DFT results

crystal	case	functional	remark	result
extra O atom at an interstitial site near the amorphous Al<sub>2</sub>O<sub>3</sub>/amorphous InGaZnO<sub>4</sub> interface	0.5 Å into the amorphous InGaZnO4 from interface 1, bonded to 1 O at charge +2, bonded to 2 Ga + 1 Zn at charge -2	TASK	one site in one model; a metastable level in HSE06; the glass itself may hold the carrier; includes a wider rearrangement of the stack; the defect moves or rebonds away from this site; the same calculation in HSE06 missed its lab check	(0/-1) charge transition level above the VBM of amorphous InGaZnO<sub>4</sub> 0.46 eV
V_O with added F near the a-SiO<sub>2</sub>/a-InGaZnO<sub>4</sub> interface (model 2)	5.7 Å into the amorphous SiO2 from interface 1	DFT-r2SCAN	one site in one model; one charge is only metastable; the same calculation in HSE06 missed its lab check	(+1/0) charge transition level above the VBM of amorphous InGaZnO<sub>4</sub> 2.75 eV